MgSc₂HfS₆ (No. 146), p-type conduction by r²SCAN+SOC → highest power factor normalised by the relaxation time at room temperature with a Seebeck coefficient of magnitude no less than 100 microvolts per K 6.2 ×10¹⁰ W/(m K² s)